Simulation summary

With r2SCAN+rVV10, we obtain for CdAl2Br8 (C2/m) an electron density-of-states effective mass of 0.63 m_e, a conduction-band effective DOS at 300 K of 1.2e+19 cm⁻³, an energy offset of the second conduction band from the first of 1.18 eV, an effective mass of holes of 3.0 m_e, a hole DOS effective mass of 3.2 m_e and an effective valence band density of states (300 K) of 1.5e+20 cm⁻³.

Calculations on chromium sesquiselenide (R-3c) with r2SCAN meta-GGA yield a Cr 3d electron count per atom (filled states) of 4.7, a chromium 3d band centre (filled states only, valence band top at zero) of -2.67 eV, a Se 4p electron count per atom (filled states) of 4.6 and a selenium 4p band centre (filled states only, valence band top at zero) of -3.36 eV.

With r2SCAN+rVV10, we obtain for Sr2Pd4Bi3Sb (P-4m2) a principal EFG component Vzz at the Sr site of 0.24 ×10²¹ V/m², an asymmetry parameter η of the Sr EFG tensor of 0.95, a magnitude of the Sr quadrupole coupling constant of 1.74 MHz, a highest-frequency Sr NQR line of 0.268 MHz, a principal EFG component Vzz at the Sb site of -13.9 ×10²¹ V/m² and an asymmetry parameter η of the Sb EFG tensor of 0.00.

Calculations on Zn6AgRh (Pmm2) with r2SCAN meta-GGA yield a 11 component of the elastic stiffness tensor in Voigt notation of 220 GPa, a 12 component of the elastic stiffness tensor in Voigt notation of 83.7 GPa, a 13 component of the elastic stiffness tensor in Voigt notation of 86.8 GPa, a 22 component of the elastic stiffness tensor in Voigt notation of 206 GPa, a 23 component of the elastic stiffness tensor in Voigt notation of 77.4 GPa and a 33 component of the elastic stiffness tensor in Voigt notation of 188 GPa.

With r2SCAN meta-GGA, we obtain for MoNi2Si2 (P4/mbm) an unscreened Drude plasma energy of 2.83 eV, a minimum Drude plasma frequency over polarization directions of 2.18 eV, a lowest plasmon excitation energy of 21.78 eV, a fraction of incident sunlight absorbed by an opaque specimen of 50 %, a visible light transmittance of a 10 nm film of 22 % and a bandwidth of hyperbolic dispersion of 0.00 eV.

With r2SCAN meta-GGA, we obtain for Mg4Pd15Sn (P4/mmm) an imaginary part of the dielectric constant due to interband transitions at 0.5 eV of 126, an imaginary part of the dielectric constant due to interband transitions at 0.75 eV of 56, an imaginary part of the dielectric constant due to interband transitions at 1 eV of 34, an imaginary part of the dielectric constant due to interband transitions at 1.25 eV of 22, an imaginary part of the dielectric constant due to interband transitions at 1.5 eV of 20 and an imaginary part of the dielectric constant due to interband transitions at 2 eV of 19.

Calculations on V3S4 (C2/m) with HSE06 hybrid DFT yield a calculated direct band gap of 0.41 eV.

Calculations on NpSe2Br2 (C2/m) with r2SCAN+rVV10 yield a modulus of rigidity of 9.5 GPa, an elastic modulus (E) of 24.1 GPa, a lateral contraction ratio ν of 0.27, a ρ of 6.00 g/cm^3, a bulk modulus (K) of 16.1 GPa and an AU of 1.2.